- tetragonal SiO2 in I41/amd, tetragonal: r²SCAN heat of formation -2.8 eV atom⁻¹; vs observed: SiO2 (phase not stated): formation enthalpy -910.7 kJ/mol, or -3.146 eV/atom (298 K)
- Co2AlPb2 in P-3m1: MACE-MPA-0 (machine-learned potential) heat of formation 0.1 eV atom⁻¹